1. Co$_{3}$Pt$_{2}$Pd$_{2}$Ni in P$\bar{4}$m2: PBEsol DOS near E$_{F}$ (about ±0.2 eV) 1.258 states/eV per atom, spin polarization P close to the Fermi level -65.75 %, maximum local spin moment 1.875 Bohr magnetons
2. FePt$_{2}$Zn in Pmmm, parallel spin configuration: r²SCAN mean atomic volume 14.1 A^3/atom